Calculated properties

wurtzite AlN (P6₃mc), Ti–Hf defect pair (Ti_Al–Hf_Al), charge -1, spin 3/2, about C1 symmetry, nucleus: N with 2 Al at 1.80 to 1.82 Å, 1 Hf at 2.02 Å and 1 Ti at 2.07 Å, 2.07 Å from the atom with the most spin
functional: HSE06 hybrid DFT
remark: the ground state is unsure
p-projected spin magnetization within the atom's PAW sphere: 0.021 electrons

ferroelectric orthorhombic HfO₂, N–C defect pair (N_O–C_O), charge 0, spin 1/2, on the O site with 4 Hf at a mean 2.18 Å and the O site with 4 Hf at a mean 2.18 Å, about C1 symmetry, nucleus: O with 3 Hf at 2.04 to 2.15 Å, 2.73 Å from the atom with the most spin
functional: HSE06 hybrid DFT
remark: the electron may be partly the host's own
p-projected spin magnetization within the atom's PAW sphere: 0.019 electrons